1. vacant O site near the boundary between non-crystalline La2O3 and non-crystalline HfO2, 1.3 Å from interface 1 in a-HfO2, coordinated by 3 Hf and 1 La: r²SCAN (remark: one site in one model; shallow levels aren't counted; the defect moves or rebonds away from this site; a lower structure may be missing) stable charge state at the VBM of amorphous La2O3 2 e, stable defect charge for the Fermi level at the bottom of the conduction band of amorphous La2O3 -2 e
2. V_O with added H near the a-La2O3/a-SiO2 interface, depth in a-La2O3 = 2.4 Å, relative to interface 1: HISS (remark: one site in one model; shallow levels aren't counted; the passivant doesn't stay bonded at the defect; includes a wider rearrangement of the stack; its depth differs with its charge) stable charge state at the VBM of amorphous La2O3 3 e, stable defect charge for the Fermi level at the bottom of the conduction band of amorphous La2O3 -1 e